{"formula": "CeRuPO", "sg": "P4/nmm", "case": "(100) facet, slab thickness = 7.9 Å", "xc": "DFT (PBEsol)", "magnetization M [μ_B/atom]": 0.1}
{"formula": "Si5Ge3", "sg": "P-43m", "case": "In substituting for Si (next to 4 Si), 20% In", "xc": "PW91", "calculated highest occupied to lowest unoccupied eigenvalue gap [eV]": 0.000}
{"formula": "InI", "sg": "Cmcm", "case": "(010) facet, slab thickness = 18.7 Å", "xc": "DFT (PBEsol)", "CBM depth below vacuum [eV]": 3.4}
{"formula": "ScInAl2O6", "sg": "P-3m1", "xc": "SevenNet-l3i5 (machine-learned potential)", "C44 [GPa]": 118.5}
{"formula": "NbMo2", "sg": "Fmmm", "case": "(100) facet, slab thickness = 4.8 Å", "xc": "RPBE", "remark": "doubtful: it includes the strain energy of another functional's geometry", "surface energy per unit area [J/m^2]": 3.1}
{"formula": "HfGeO4", "sg": "I-4m2", "xc": "WC", "calculated energy band gap [eV]": 3.0}
{"formula": "antifluorite K2PtCl6", "sg": "Fm-3m", "case": "(111) facet, slab thickness = 11.5 Å", "xc": "HSE06@PBE", "calculated lowest direct band-gap energy E_dir [eV]": 3.354}
{"formula": "Sc4AlN5", "sg": "C2/m", "xc": "PET-OMAD-S (machine-learned potential)", "minimum optical phonon frequency ω_min at the Γ point (imaginary modes negative) [cm^-1]": 192.8}
{"formula": "ordered In0.25Ga0.25Al0.5N", "sg": "Cm", "xc": "r2SCAN meta-GGA", "lattice parameter along the a axis [Å]": 11.89, "lattice parameter b [Å]": 3.220, "c lattice constant [Å]": 11.23}
{"formula": "ordered Si0.5Ge0.5CO4", "sg": "P1", "xc": "DFT (PBEsol)", "cell volume per atom [A^3/atom]": 12}
{"formula": "AgAl", "sg": "P-6m2", "case": "biaxially strained by +0.8% in the (0001) plane", "xc": "DFT (PBEsol)", "lattice parameter along the a axis [Å]": 2.955, "c lattice constant [Å]": 4.326}
{"formula": "Hf2NbN3", "sg": "Immm", "case": "neutral H interstitial, 30-atom cell", "xc": "DFT (PBEsol)", "maximum host-atom displacement [Å]": 0.104}
{"formula": "Fe4Ni", "sg": "Fmmm", "xc": "EAM (force field)", "cell volume per atom [A^3/atom]": 11}
{"formula": "ordered TaAs0.5P0.5", "sg": "Imm2", "case": "(100) facet, slab thickness = 10.1 Å", "xc": "DFT (PBEsol)", "density of states within about 0.2 eV of the Fermi energy [states/eV per atom]": 0.448}
{"formula": "Pt3NiSi4", "sg": "P2_1/m", "xc": "DFT (PBEsol)", "density of states within about 0.4 eV of the Fermi energy [states/eV per atom]": 0.264}
{"formula": "Ga2Al3P3As2", "sg": "R3m", "case": "(11-20) surface, 4.0 Å film", "xc": "DFT (PBE)", "surface energy per unit area [J/m^2]": 0.6}
{"formula": "CdAlGaSe4", "sg": "I-4", "xc": "r2SCAN meta-GGA", "average ε∞": 6.084, "n∞ (orientational average)": 2.466, "birefringence (ne − no)": -0.016}
{"formula": "VWSi4", "sg": "Cmmm", "case": "(100) facet, slab thickness = 11.2 Å", "xc": "DFT-LDA", "density of states within about 0.2 eV of the Fermi energy [states/eV per atom]": 0.671}
{"formula": "TiTaSi4", "sg": "Amm2", "case": "(010) surface, 7.1 Å film", "xc": "AM05", "density of states within about 0.2 eV of the Fermi energy [states/eV per atom]": 0.446}
{"formula": "AuAg3", "sg": "P-6m2", "case": "platinum incorporated on the gold sublattice, doped with 25% platinum", "xc": "WC", "remark": "doubtful", "density of states within about 0.4 eV of the Fermi energy [states/eV per atom]": 0.310}
{"formula": "H4MnO2Cl2", "sg": "C2/m", "case": "aluminum incorporated on the manganese sublattice, 1 out of 4", "xc": "DFT (PBEsol)", "remark": "not the ground state", "total magnetization of the cell [Bohr magnetons]": 14, "highest spin moment of any atom [Bohr magnetons]": 3.803}
{"formula": "half-Heusler MgCuBi", "case": "tin incorporated on the bismuth sublattice, 1 out of 8", "xc": "DFT (PBEsol)", "density of states within about 0.4 eV of the Fermi energy [states/eV per atom]": 0.179}
{"formula": "ScIn3Te4", "sg": "I-42m", "case": "(100) surface, 4.1 Å film", "xc": "DFT (PBE)", "remark": "doubtful: it includes the strain energy of another functional's geometry", "surface energy per unit area [J/m^2]": 0.1}
{"formula": "CdS", "case": "film with its surfaces parallel to the (11-20) planes, t ≈ 8 Å, outermost S atoms replaced with Te", "xc": "DFT-LDA", "calculated lowest direct band-gap energy E_dir [eV]": 1.639}